Computed values

compound; symmetry; system; functional; remark; result
platinum palladium germanide PtPdGe2; P2_1/m, no. 11; (010)-oriented surface, film thickness 3.6 Å; DFT (PBE); -; density of states N(E) averaged over approximately E_F ± 0.2 eV 0.372 states/eV per atom
MnFe2 intermetallic; P-3m1, no. 164; (0001)-oriented surface, film thickness 7.3 Å; DFT (PBE); doubtful; vacuum work function 4.0 eV
ordered AlP0.5As0.5; R3m, no. 160; Sn_{Al} (next to 3 As and 1 P), 1 in every 14 substituted; PET-MAD-S 1.6 (machine-learned potential); -; energy of substitution 1.3 eV
hafnium zirconium nitride Hf5ZrN6; C2/m, no. 12; neutral V_{Hf} (site 2 of 3), vs. pure elements, 36 atoms/cell; MACE-MPA-0 (machine-learned potential); -; formation energy E_f 2.1 eV
ordered In0.5Ga0.5Se; P-3m1, no. 164; ultrathin sheet, 3-layer stack; r²SCAN+D4; doubtful; valence band maximum below the vacuum level 5.8 eV
(100)-oriented tetragonal zirconium oxide sulfide surface; -; film thickness 10.7 Å; DFT (r2SCAN); -; E_vac − E_CBM 4.3 eV
niobium(IV) selenide; -; As_{Se} in a sheet, biaxial strain ε_∥ = -0.75%, As doping level 12.5%; DFT-LDA; -; "vertical distance between the top and bottom atoms 3.379 angstrom; mean dopant-site bond length (CN = 3) 2.532 angstrom; relative change in area per atom 0.000 %"
ZrWGa6 intermetallic; C2/m, no. 12; -; DFT-LDA; -; density of states N(E) averaged over approximately E_F ± 0.4 eV 0.348 states/eV per atom
HfNiSi; F-43m; -; PET-OMat-S (machine-learned potential); without LO-TO splitting; top zone-centre optical mode 306 cm-1
copper gallium aluminum oxide Cu2GaAlO4; C2/m, no. 12; neutral V_{Cu}, biaxial ε_∥ = +2.4% on (10-10), 32 atoms/cell; DFT (PBEsol); doubtful; net spin magnetization integrated over the cell 1 μB
Si2CGe; P3m1, no. 156; P_{Ge}, 1 in every 9 substituted; DFT (PBEsol); -; energy of substitution -0.8 eV
CoCuAl intermetallic; F-43m, no. 216; (110)-oriented surface, film thickness 9.8 Å; DFT (PBEsol); doubtful: it includes the strain energy of another functional's geometry; E_surf 0.7 J/m2
Pt2GeCO2; Pc; (010) surface, 10.8 Å film; DFT (PBE); -; E_vac − E_CBM 5.6 eV
CoNi4Cu; Cm; -; DFT (PBEsol); -; "density of states N(E) averaged over approximately E_F ± 0.4 eV 1.347 states/eV per atom; electron spin polarization in an energy window around E_F -68.38 %; maximum spin magnetic moment on a single atom 1.808 μB"
(11-20)-oriented WC-type niobium mononitride surface; -; film thickness 7.3 Å; SevenNet-0 (machine-learned potential); -; E_surf 2.2 J/m2
trisilicon tetranitride; -; (0001)-oriented film, thickness: approx. 7 Å; DFT (PBEsol); -; computed smallest direct gap 1.920 eV